Computed values

- UTi2O6 in C2/m: DFT-r2SCAN largest local spin magnetic moment μ_spin 1.876 μB